Calculated properties

gaseous ZrCp(NMe2)2⁻, singlet, anion of: (cyclopentadienyl)bis(dimethylamido)zirconium
functional: ωB97X-D3(BJ)
remark: a ground state's spin is unsure; more diffuse functions might bind the anion more; the ion is at best metastable
angle N-Zr-N: 116 °